First-principles data

crystal & system & functional & number of nitrogen vacancies remaining & number of silicon vacancies remaining & number of displaced atoms remaining (interstitial, off-site or antisite) & N_repl (same-species replacements) & final PKA distance d_final from its starting site [Å] \\
\hline
Si₃N₄ & N primary knock-on atom (PKA), one simulation in a 182-atom β-Si₃N₄ cell at 0 K, 29.7 eV transferred to an atom outside the threefold axes with 3 bonds to Si, momentum tilted approx. 3° from [0001] and 34° from the direction of a bonded neighbour, N atom at forward distance 2.9 Å and lateral offset 0.1 Å & r2SCAN molecular dynamics & 1 & 0.00 & 2 & 0.00 & 2.0 \\